Computed values

At the GGA-PBEsol level, TlCsP$_{2}$S$_{6}$ (Imm2, No. 44) shows a maximum first-shell bond length around sulfur of 2.148 Å.
According to r²SCAN+D3(BJ), HfSn3S8 (C2/m) (+1.5% biaxial strain in the (100) plane) has a maximum first-shell bond length around sulfur of 2.602 Å and an ε$_{zz}$ (z normal to the (100) plane) of -1.096 %.
According to PBE+D3(BJ), Hf$_{2}$SSe$_{2}$Te (Cm, No. 8) (-1.2% uniaxial strain along [001]) has a maximum first-shell bond length around sulfur of 2.546 Å and a mean ε$_{trans}$ of 0.219 %.
According to r²SCAN, In6Ga2Te7S (Amm2) (+2% uniaxial strain along [100]) has a maximum first-shell bond length around sulfur of 2.503 Å and a mean ε$_{trans}$ of -0.514 %.